First-principles data

compound, space group, case, theory, remark, result, experiment
W2CoRh, No. 1, "P1 configuration, 50% heteroatomic pairs", r2SCAN+rVV10, -, mean density of states in a window of roughly ±0.4 eV centred on EF 0.789 states/eV per atom, -
CoNi4Cu4In3, P3m1, at 3 GPa, HSE06 hybrid DFT, -, mean density of states in a window of roughly ±0.4 eV centred on EF 0.323 states/eV per atom; spin polarization near EF -12.07 %; maximum local spin moment 2.139 μ_B, -
TiIrSi, No. 62, "+1% [001] uniaxial strain, lateral dimensions fixed", r2SCAN meta-GGA, -, "mean density of states in a window of roughly ±0.4 eV centred on EF 0.619 states/eV per atom; energy relative to the unstrained structure 1.690 meV/atom; uniaxial stress (+ tensile, − compressive) 4.008 GPa", -
RuInO4, P21/c, -, DFT-LDA, -, mean density of states in a window of roughly ±0.4 eV centred on EF 0.699 states/eV per atom; spin polarization near EF -1.85 %; maximum local spin moment 0.381 μ_B, -
In2Sb2Al3As7, No. 160, -, r2SCAN meta-GGA, -, mean density of states in a window of roughly ±0.4 eV centred on EF 0.297 states/eV per atom, -
Ca3ZrTiRuO9, No. 38, -, GGA-PBEsol, -, mean density of states in a window of roughly ±0.4 eV centred on EF 0.230 states/eV per atom; spin polarization near EF -6.10 %; maximum local spin moment 0.482 μ_B, -
BaTiRuO6, No. 162, -, DFT-LDA, -, mean density of states in a window of roughly ±0.4 eV centred on EF 0.785 states/eV per atom, -
FeCo3, No. 59, -, BEEF-vdW, -, mean density of states in a window of roughly ±0.4 eV centred on EF 1.424 states/eV per atom; spin polarization near EF -11.51 %; maximum local spin moment 2.452 μ_B, -
ZrSn3S5Te3, No. 156, at a pressure of 1.5 GPa, rev-vdW-DF2, -, mean density of states in a window of roughly ±0.4 eV centred on EF 0.331 states/eV per atom, -
Mn5Sn6, No. 71, -, GGA-PBEsol, not the ground state, mean density of states in a window of roughly ±0.4 eV centred on EF 0.842 states/eV per atom; spin polarization near EF -24.82 %; maximum local spin moment 3.081 μ_B, -
Sn9Si7, P3m1, at 2 GPa, DFT-LDA, -, mean density of states in a window of roughly ±0.4 eV centred on EF 0.177 states/eV per atom, -
TaTi7N4, No. 156, -, HSE12s, -, mean density of states in a window of roughly ±0.4 eV centred on EF 0.487 states/eV per atom, -
URe2, No. 194, +3% [0001] uniaxial strain, r2SCAN meta-GGA, -, "mean density of states in a window of roughly ±0.4 eV centred on EF 1.639 states/eV per atom; uniaxial stress (+ tensile, − compressive) 5.024 GPa", -
TaSn2Pt2Se10, No. 164, +0.8% [1-100] uniaxial strain, SCAN+rVV10, -, mean density of states in a window of roughly ±0.4 eV centred on EF 0.198 states/eV per atom, -
Cu2SnTe3, No. 8, Imm2 configuration, r2SCAN meta-GGA, -, mean density of states in a window of roughly ±0.4 eV centred on EF 0.169 states/eV per atom, -
Au3Ni4, C2/m, spins ferromagnetic, GGA-PBEsol, -, mean density of states in a window of roughly ±0.4 eV centred on EF 1.494 states/eV per atom; spin polarization near EF -41.68 %; maximum local spin moment 0.442 μ_B, -
Ni5Cu4In2Sb, No. 156, -, revTPSS, -, mean density of states in a window of roughly ±0.4 eV centred on EF 0.660 states/eV per atom, -
ZnWSe4, No. 15, -, DFT-LDA, -, mean density of states in a window of roughly ±0.4 eV centred on EF 0.268 states/eV per atom, -
ordered Cs0.5Rb0.5F2, No. 65, -, HSE06 hybrid DFT, -, mean density of states in a window of roughly ±0.4 eV centred on EF 0.644 states/eV per atom, -
Sc4GeSe3, No. 13, -3% equibiaxial strain in (001), r2SCAN meta-GGA, -, mean density of states in a window of roughly ±0.4 eV centred on EF 0.399 states/eV per atom; energy relative to the unstrained structure 17.58 meV/atom; mean biaxial stress (tension positive) -4.583 GPa, -
Ga2Sn4BiAs, No. 1, -, GGA-PBEsol, -, mean density of states in a window of roughly ±0.4 eV centred on EF 0.192 states/eV per atom; configurational energy (I-4 ordering taken as zero) 3.596 meV/atom, -
Mn3Co2Ni7, No. 47, at a pressure of 12 GPa, GGA-PBEsol, -, mean density of states in a window of roughly ±0.4 eV centred on EF 1.248 states/eV per atom; spin polarization near EF 26.98 %; maximum local spin moment 2.624 μ_B, -
PtNi8, No. 139, FM ordering, N12, -, mean density of states in a window of roughly ±0.4 eV centred on EF 1.559 states/eV per atom; spin polarization near EF -56.15 %; maximum local spin moment 0.603 μ_B, -
Ga4Al2N3AsP2, R3, +0.8% biaxial strain in the (0001) plane, BLYP, -, mean density of states in a window of roughly ±0.4 eV centred on EF 0.078 states/eV per atom, -
Pt6Al8Si, R-3, on the lattice of Pt6Ga8Si, HSE06 hybrid DFT, -, mean density of states in a window of roughly ±0.4 eV centred on EF 0.155 states/eV per atom, -
Cd4MnPd5, No. 123, ISPIN = 1, HSE06 hybrid DFT, doubtful: the cell isn't fully relaxed, mean density of states in a window of roughly ±0.4 eV centred on EF 0.405 states/eV per atom; energy difference ΔE with respect to the ferromagnetically initialised state 4627 meV per Mn atom, -
Fe13Ge3, No. 221, -, mBEEF, -, mean density of states in a window of roughly ±0.4 eV centred on EF 0.681 states/eV per atom; spin polarization near EF -45.34 %; maximum local spin moment 2.755 μ_B, -
Li2MgNi3H9, No. 164, +3% equibiaxial strain in (0001), vdW-DF-C09, -, mean density of states in a window of roughly ±0.4 eV centred on EF 0.142 states/eV per atom; energy relative to the unstrained structure 6.728 meV/atom; mean biaxial stress (tension positive) 5.066 GPa, -
MgAgCd2Te4, No. 40, -, HSE06 hybrid DFT, -, mean density of states in a window of roughly ±0.4 eV centred on EF 0.420 states/eV per atom, -
magnetite (Fe3O4), Fd-3m, -1% uniaxial strain along [110], MS-PBEl, -, mean density of states in a window of roughly ±0.4 eV centred on EF 0.313 states/eV per atom; spin polarization near EF -87.01 %; maximum local spin moment 3.767 μ_B, "unstrained Fe3O4 (Fd-3m): ordered moment = 4 μB (powder, for Fe, 298 K, A (tetrahedral) site, room temperature uncertain)"
Sn3Cu2AgS8, No. 166, same cell size and shape as Ti3Cu2AgS8, MS-B86bl, -, mean density of states in a window of roughly ±0.4 eV centred on EF 0.280 states/eV per atom, -
Mg4La4BiSb3O2, No. 38, -, DFT-LDA, -, mean density of states in a window of roughly ±0.4 eV centred on EF 0.442 states/eV per atom, -